compound	case	functional	remark	result
Zn-doped monoclinic ZrO2 (P21/c) with Zn on 6.25% of cation sites and charge-compensating vacancies on 3.12% of O sites	stress-free, one quasi-random Zr30Zn2O62 cell	HSE06 on r²SCAN+rVV10 geometries	not checked against measurements	theoretical electronic band gap (counting any defect levels) 5.02 eV
polar Pca2₁ HfO2 with anion-site N at 3.12% and charge-compensating O vacancies at 1.56% of the O sites	stress-free, Hf32O61N2 cell, lowest unconstrained path found for polarization reversal in 32 formula units	HSE06 on r²SCAN+rVV10 geometries	-	theoretical electronic band gap (at the transition state) 4.85 eV
antipolar Pbca polymorph of HfO2 containing 12.5% vanadium in its cation sublattice and 6.25% nitrogen in its anion sublattice	stress-free, one quasi-random Hf28V4O60N4 cell	HSE06 on r²SCAN+rVV10 geometries	not checked against measurements	theoretical electronic band gap (counting any defect levels) 3.64 eV
Sc-doped layered hexagonal GaN (33.3% of cation sites, layers held flat)	clamped to the wurtzite phase's (0001) plane at +1% biaxial strain, one quasi-random Ga32Sc16N48 cell	HSE06 on r²SCAN+rVV10 geometries	this method missed its lab check	theoretical electronic band gap (counting any defect levels) 3.14 eV
wurtzite AlN doped with 25% Sc on the cation sites	(0001) film at -1% biaxial strain, one quasi-random Al36Sc12N48 cell, uniform polarization reversal through the layered hexagonal structure	HSE06 on r²SCAN+rVV10 geometries	-	theoretical electronic band gap (at the transition state) 2.81 eV
bilayer of α-In2Se3-type Ga2Se3 (fourfold side down) in AbBcA CbBaC stacking	sites lettered from the bottom, anions in capitals	HSE06 on r²SCAN+rVV10 geometries	not checked against measurements	theoretical electronic band gap 0.57 eV
Ce-substituted HfO2 with the tetragonal P42/nmc structure and an Ce cation fraction of 18.8%	stress-free, one quasi-random Hf26Ce6O64 cell	HSE06	not checked against measurements; the tetragonal cell is distorted, and is tetragonal only on average	theoretical electronic band gap (counting any defect levels) 3.92 eV
(Ca, Hf) co-doped layered hexagonal GaN with 8.33% Ca and 8.33% Hf on the cation sites, layers held flat	stress-free, one quasi-random Ga40Ca4Hf4N48 cell	HSE06 on r²SCAN+rVV10 geometries	this method missed its lab check	theoretical electronic band gap (counting any defect levels) 2.40 eV
ZrO2 in the antipolar Pbca structure with a cation-site Ti doping level of 3.12%	stress-free, one quasi-random Zr31TiO64 cell	HSE06 on r²SCAN+rVV10 geometries	not checked against measurements	theoretical electronic band gap (counting any defect levels) 4.74 eV
Ga-doped monoclinic Hf0.5Zr0.5O2 (P21/c) with Ga on 12.5% of cation sites and charge-compensating vacancies on 3.12% of O sites	clamped to the polar phase's (111) plane at -2% biaxial strain, in its own lowest orientation, one quasi-random Hf14Zr14Ga4O62 cell	r²SCAN	not checked against measurements	theoretical electronic band gap (counting any defect levels) 4.17 eV
Sc-doped layered hexagonal GaN (50% of cation sites, layers held flat)	clamped to the wurtzite phase's (0001) plane at -1% biaxial strain, one quasi-random Ga24Sc24N48 cell	r²SCAN+rVV10	the same calculation in HSE06 missed its lab check	theoretical electronic band gap (counting any defect levels) 1.83 eV
monolayer H-WSTe (S-W-Te from bottom to top) on monolayer MoSe2 with AbA CaC stacking	sites lettered from the bottom, anions in capitals, strained to a common lattice	rev-vdW-DF2 with spin-orbit coupling	not checked against measurements	theoretical electronic band gap 0.49 eV
wurtzite Al0.75Sc0.25N doped with 8.33% Y on the cation sites	(0001) film at -1% biaxial strain, one quasi-random Al32Sc12Y4N48 cell, lowest unconstrained path found for polarization reversal in 48 formula units	HSE06 on r²SCAN+rVV10 geometries	-	theoretical electronic band gap (at the transition state) 4.38 eV
polar orthorhombic (Pca21) Hf0.5Zr0.5O2 with Y on 6.25% of the cation sites and compensating vacancies on 1.56% of the O sites	clamped to the polar phase's (111) plane at 0% biaxial strain, in its own lowest orientation, one quasi-random Hf15Zr15Y2O63 cell	HSE06 on r²SCAN+rVV10 geometries	not checked against measurements	theoretical electronic band gap (counting any defect levels) 4.90 eV
wurtzite Al0.75Sc0.25N doped with 2.08% In on the cation sites	stress-free, one quasi-random Al35Sc12InN48 cell, lowest unconstrained path found for polarization reversal in 48 formula units	HSE06 on r²SCAN+rVV10 geometries	-	theoretical electronic band gap (at the transition state) 4.22 eV
Y-doped layered hexagonal Ga0.75Sc0.25N (12.5% of cation sites, layers held flat)	stress-free, one quasi-random Ga30Sc12Y6N48 cell	HSE06 on r²SCAN+rVV10 geometries	this method missed its lab check	theoretical electronic band gap (counting any defect levels) 2.53 eV